Simulation summary

Q: What does r2SCAN meta-GGA give for BaVO₃ (R-3m)?
A: The formation energy from the elements is -2.98 eV/atom.

Task: estimate the r2SCAN meta-GGA result for Nb₅CuB₃ (Pm).
Answer: ρ 7.98 g/cm3, signed distance to the hull of all other phases (positive above) 38 meV per atom, cohesive energy per atom 6.63 eV/atom and D(E_F) 0.33 per eV per atom

Q: What does r2SCAN meta-GGA give for Ba2YMoO6 (Fm-3m)?
A: The ρ is 6.23 g/cm3, the signed distance to the hull of all other phases (positive above) is -19 meV per atom and the cohesive energy per atom is 6.16 eV/atom.

Task: estimate the DD-r2SCANH with spin-orbit coupling result for 2H-WS2 (P63/mmc).
Answer: calculated VBM–CBM gap 1.52 eV
In the lab, it shows a band gap of 1.35 eV (2H, single crystal, 300 K, indirect, optical absorption).

Q: What does r2SCAN+rVV10 give for LuBiSnO6 (Pna21)?
A: The calculated VBM–CBM gap is 1.56 eV.

Q: What does r2SCAN+U give for MgAl₄V₃B₄O₁₆ (Pm)?
A: The formation energy from the elements is -2.88 eV/atom.

Q: What does r2SCAN+U+rVV10 give for Fe₂Nb₄O₁₃ (C2/m)?
A: The ρ is 4.59 g/cm3.

Task: estimate the r2SCAN meta-GGA result for CaF2 (P6/mmm).
Answer: magnetic moment per atom 0.00 Bohr magnetons per atom